Formula, Symmetry, Case, Theory, Remark, Result
stillwellite-type SrBPO5, -, -, RS-DDH, -, theoretical maximum gap around the Fermi energy 9.279 eV; theoretical HOMO-LUMO energy gap ΔEHL 9.279 eV
ScSi2NbO8, I-4, "neutral F interstitial, 48-atom cell", HSE, doubtful, theoretical maximum gap around the Fermi energy 2.015 eV